compound, system, functional, remark, charge state with minimum formation energy at the Si0.75Ge0.25 VBM [e], most stable defect charge when the Fermi energy is at the bottom of the Si0.75Ge0.25 conduction band [e]
DB_Si (Ge2Si back-bond configuration) near the Si0.75Ge0.25(001)/SiO2/HfO2 interface (Si0.75Ge0.25 at the in-plane lattice constant of Si), "interface 4: lower (001) face of Si0.75Ge0.25 abutting SiO2, 0.6 Å into Si0.75Ge0.25", HSE, one site in one model; shallow levels aren't counted, 0.00, -1
interstitial H near the interface of pseudomorphic Si0.75Ge0.25 on Si(001), "8.3 Å into the Si0.75Ge0.25 from interface 1, bonded to 2 Si at charge +1, bonded to 1 Si at charge -1", TASK, one site in one model; shallow levels aren't counted, 1, -1
Ge vacancy near the interface of SiO2 on relaxed Si0.75Ge0.25(001), "depth in Si0.75Ge0.25 = 7.9 Å relative to interface 1, first-shell neighbours 1×Ge, 3×Si", r²SCAN, one site in one model; shallow levels aren't counted, 0.00, -2